With DFT-PBEsol, we obtain for Ho₂Re₂C₃ (C2/m) a density ρ of 12.78 g/cm^3, an energy relative to competing phases of -32 meV per atom and an electronic DOS g(E_F) of 0.35 per eV per atom.
Measurements on ZrTe2 (P-3m1) find a density of 6.38 g/cm³. Calculations on 1T-ZrTe2 (P-3m1) with optB86b-vdW yield a density ρ of 6.45 g/cm^3, an energy relative to competing phases of -51 meV per atom and an electronic DOS g(E_F) of 0.33 per eV per atom.
Experiment gives SnTe (Fm-3m) a density of 6.45 g/cm³ (cubic) and a cohesive energy of 2.94 eV per atom (heats of formation). With DFT-r2SCAN, we obtain for rock-salt SnTe (Fm-3m) a density ρ of 6.33 g/cm^3, an energy relative to competing phases of -31 meV per atom and an E_coh per atom of 3.03 eV per atom.
Calculations on Ag2CuSbSe4 (I-4) with DFT-r2SCAN yield a density ρ of 5.77 g/cm^3, an energy relative to competing phases of 14 meV per atom and an E_coh per atom of 2.97 eV per atom.